DFT results

| compound | space group | case | method | ionization energy [eV] |
|---|---|---|---|---|
| CsI3 | Pnma | (001) surface, 5.2 Å film | HSE06 hybrid DFT | 6.9 |